DD-r2SCANH with spin-orbit coupling predicts that KTaWO6 (space group Ima2, no. 46) has a bandgap difference (lowest direct − fundamental, DD-r2SCANH) of 0.20 eV.